Simulation summary

We ran SCAN on potassium chromite [C2/m] ((100) biaxial strain, ε = +2%) and found that its theoretical bandgap energy is 2.91 eV.